Computed values

With ωB97X-D3(BJ), we obtain for gaseous RuCl2Br⁻ (quintet, anion of: bromodichlororuthenium) a Ru partial atomic charge (Hirshfeld) of 0.28 e, a Hirshfeld partial charge on each chlorine atom of -0.43 e, a Br partial atomic charge (Hirshfeld) of -0.43 e, a Hirshfeld atomic spin population of ruthenium of 3.29, a Hirshfeld Nα − Nβ for each Cl atom of 0.24 and a Hirshfeld atomic spin population of bromine of 0.24.
Calculations on the gas-phase protolysis SiH3N(CH3)2 + HCOOH → SiH2(N(CH3)2)(OCHO) + H2 with r2SCAN-D4//ωB97X-D3(BJ) (remark: the same calculation in ωB97M-V missed its lab check on activation energies) yield an activation enthalpy at 298 K relative to the separated reactants on the singlet surface of 59.4 kJ/mol.
With DFT (r2SCAN), we obtain for GaN (hexagonal, P63mc) with 2.78% Zn occupancy on the Ga site (1.2×10²¹ cm⁻³) (without spin-orbit coupling, periodic arrangement of neutral dopant atoms, undoped bulk r2SCAN cell dimensions) (remark: not checked against measurements) a rigid-band Fermi energy measured downward from the valence band edge of the dopant-free host at matched hole density of 0.160 eV and a DOS(EF) of the pristine host under equivalent rigid-band hole doping of 1.2e+22 per eV per cm³.
Calculations on the gas-phase reaction NiCp(allyl) → NiCp + allyl with ωB97M(2)//PBE0-D3(BJ) (remark: not checked against measurements; far from the other functionals) yield a bond dissociation enthalpy at 298 K of 412.5 kJ/mol.
With ωB97M-V//ωB97X-D3(BJ), we obtain for the ionizing electron–NiF(OH) collision in the gas phase that yields the NiF cation, a neutral OH fragment and 2 free electrons (remark: not checked against measurements) a thermochemical threshold at 0 K of 13.27 eV.
With PBE0-D3(BJ), we obtain for gaseous CH2C(NH2)NH2 a μ of 0.98 D, an E_HOMO of -5.74 eV, a calculated HOMO–LUMO separation of 5.46 eV, a ZPE of 228.4 kJ/mol and a S° at 298 K of 284 J/(mol K).
With r2SCAN with semicore states, we obtain for a Zn atom (bonded to 4 O at 1.96 to 2.10 Å) in a-InGaZnO (In:Ga:Zn = 1:2:1) (pristine structure from quench run 4) (remark: such values missed their lab check; a learned potential made the glass) a ⁶⁷Zn NMR quadrupolar coupling parameter C_Q of 24.4 MHz.
With rev-vdW-DF2 on r2SCAN+rVV10 geometries, we obtain for the reaction Al-O + H2O → Al-OH + H-O of one molecule with one Al-O bond in amorphous HfAl2O5 (at one 1.71 Å bond picked for a low transition state, with the attacked Al bonded to 4 O, and the leaving O to 2 Al and 1 Hf at angles of 123° and 128° to the bond) (remark: not checked against measurements; a learned potential made the glass; other bonds change too; the search is unsure in glasses with a metal) a pre-reactive complex energy relative to the separated reactants (free molecule and empty glass) of -0.31 eV.
With rev-vdW-DF2//r2SCAN+rVV10, we obtain for the reaction [C2H2N3]* + Hf(NMe2)4 → NMe2* + [C2H2N3]Hf(NMe2)3 (Hf(NMe2)4 = tetrakis(dimethylamido)hafnium) at a full inhibitor layer of 1,2,4-triazole (bound by triazole + OH* → C2H2N3* + H2O; 3.4 per nm²) on amorphous SiO2 with 4.1 OH/nm² (lateral cell area: 1.45 nm²) (remark: not checked against measurements; one patch of a glass that a learned potential made; the slab has a lower form) a ΔEr for forming the adsorbed products from the non-interacting reactants of -1.57 eV and a ΔE, separated reactants → separated products of -0.75 eV.
With PBEsol on r2SCAN geometries, we obtain for an extra Re atom in amorphous Ti42C17N41 (relaxed from the largest voids, mean over sites) (remark: the same calculation in r2SCAN missed its lab check; a learned potential made the glass; single hops understate the barrier to diffusion) an energy barrier of the most facile single hop of 1.12 eV and a solution energy at the transition state of the lowest-barrier hop (bulk Re reference) of 1.91 eV.
Calculations on CH2CHC(CCH)CHC adsorbed on Ru(10-15) with rev-vdW-DF2 yield a minimum adsorbate–surface C–Ru distance of 2.02 Å and a longest intra-adsorbate C-C bond length of 1.48 Å.
Calculations on one impact of a neutral 4 eV Xe atom on bare (111) face of Pt (impact at 45° to the surface normal on a slab at 0 K, incoming line at perpendicular distances of 1.69 and 0.41 Å from two uppermost Pt atoms, depth positive below the highest host atom and negative above) with r2SCAN molecular dynamics (remark: one trajectory, not a mean) yield a projectile depth position (t = 1.3 fs) of -4.28 Å, a projectile depth position (t = 27.2 fs) of -3.83 Å, a projectile depth position (t = 53.7 fs) of -3.36 Å, a projectile depth position (t = 80.2 fs) of -2.90 Å, a projectile depth position (t = 107.3 fs) of -2.46 Å and a projectile depth position (t = 131 fs) of -2.19 Å.
With r2SCAN+rVV10, we obtain for Ag_6 supported on hydroxylated α-Al2O3 (0001) with 15.3 bridging OH/nm² (most favorable adsorption geometry found, cluster unreacted with the surface) (remark: this method missed its lab check) a cluster binding energy per atom vs. separated adatoms on the surface (positive = bound) of 1.25 eV, an E_detach (one atom to an isolated adatom) of 1.97 eV, an energy per atom relative to the bulk metal of 1.29 eV, an Eb/n relative to isolated gas-phase atoms (positive = bound) of 1.89 eV, a fragmentation energy into adsorbed clusters of 4 and 2 atoms of 1.76 eV and a fragmentation energy into adsorbed clusters of 3 and 3 atoms of 2.65 eV.
With rev-vdW-DF2//r2SCAN+rVV10, we obtain for the reaction C4H10O3P* + H2 → BuPO3H2 + H* at a full inhibitor layer of butylphosphonic acid (bound by BuPO3H2 + OH* → PC4H10O3* + H2O; 3.3 per nm²) on amorphous HfO2 with 6.7 OH/nm² (lateral cell area: 1.19 nm²) (remark: r2SCAN+rVV10 missed its lab check on layers' densities and losses; one patch of a glass that a learned potential made) an activation energy Ea referenced to the adsorbed state of 1.91 eV, an ETS relative to the separated reactants of 1.88 eV and a ΔE, separated reactants → separated products of 3.45 eV.
Calculations on substitutional H on the S site in freestanding 1T-PtS2 monolayer with dielectric-dependent range-separated hybrid r2SCAN (remark: such values missed their lab check) yield a charge-state transition level (+/0) referenced to the VBM of 1.20 eV, a charge-state transition level (+/0) under the CBM of 1.96 eV, a charge-state transition energy E(+1/0) on the absolute vacuum scale of -6.07 eV, a charge-state transition level (0/-) referenced to the VBM of 2.03 eV, a charge-state transition level (0/-) under the CBM of 1.13 eV and a charge-state transition energy E(0/-1) on the absolute vacuum scale of -5.24 eV.
With LAK on r2SCAN geometries, we obtain for a Ga atom (bonded to 4 O at 1.81 to 1.91 Å) in low-density a-InGaZnO4 (ρ = 5.53 g/cm³) (pristine structure from quench run 6) (remark: such values missed their lab check; a learned potential made the glass) a quadrupole interaction constant C_Q of the ⁷¹Ga nucleus of 14.6 MHz.